Task: estimate the HSE06 ΔSCF on r²SCAN+rVV10 geometries result for an N atom (bonded to 3 C; one of 2 alike) of intact adsorbed 1,3-dimethylimidazol-2-ylidene on OH-terminated amorphous SiO2 (4.1 OH nm⁻²) (coverage 0.69 per nm²) (remark: not checked against measurements; one small patch, and a learned potential made the glass; the surface is metastable, as it has a lower form; at best metastable, as a reacted form is lower).
Answer: core-level N 1s binding-energy shift (relative to N bonded to 3 C in gaseous IMe) 1.44 eV